DFT results

[r²SCAN] YCuGa in Pnma: PDOS(E_F) of yttrium 4d orbitals per eV per atom of Y = 0.73, PDOS(E_F) of copper 3d orbitals per eV per atom of Cu = 0.13, PDOS(E_F) of gallium 4s orbitals per eV per atom of Ga = 0.021, PDOS(E_F) of gallium 4p orbitals per eV per atom of Ga = 0.55